DFT results

When the splitting of a free CrOF₂ molecule into neutral CrOF and F fragments is calculated with PBE0-D3(BJ)//ωB97X-D3(BJ) (remark: not checked against measurements), the bond dissociation energy at 0 K is 4.79 eV.

When a Ta vacancy in a stack of amorphous Al2O3 between TaN(001) electrodes with 4.8 more O per nm² (electrode plane in contact with the oxide, interface 1, first shell of 5 N + 1 O, defect coverage 8.0×10¹³ cm⁻²) is calculated with r²SCAN (remark: one site in one model; not checked against measurements), the formation energy at the electrode's Fermi level (against bcc Ta) is 1.05 eV.

We ran r²SCAN on the Ag_Zn defect in ZnSe and found that its Bader charge of the Ag atom (defect charge -1) is 0.28 e.

When an In atom (bonded to 5 O; 3.61 Å from the defect) at interstitial H (charge +1; as a hydroxyl; nearest metals Zn at 2.7 Å, In at 2.7 Å, In at 2.9 Å, Zn at 3.0 Å and In at 3.2 Å) in a-In-Zn-O (cation ratio In:Zn = 2:1) is calculated with HSE06 on r2SCAN geometries (remark: such values missed their lab check, which had only other elements; a learned potential made the glass), the quadrupole coupling C_Q of ¹¹⁵In is -170 MHz.